Simulation summary

formula  symmetry  method  result
Cs3InCl6  R-3  r²SCAN  reciprocal of the direction-averaged inverse hole effective mass 3.328 m0; highest Γ-point phonon frequency of the simulation cell 273.4 cm^-1
Zn7S2Se3Te2  R3m  PBEsol  reciprocal of the direction-averaged inverse hole effective mass 0.230 m0